With r2SCAN meta-GGA, we obtain for the recoil ejection of F from the surface of Si(111), with one H on each top Si atom, then modified (H replaced by F: 7.8 per nm²) (kick along the outward normal to the F atom, which has 1 F-Si bond to the surface and is outermost, 1.15 nm² cell at 0 K) (remark: this method missed its lab check on differences between elements' cohesive energies) an energy to remove a neutral F atom to infinity without relaxation of 5.72 eV.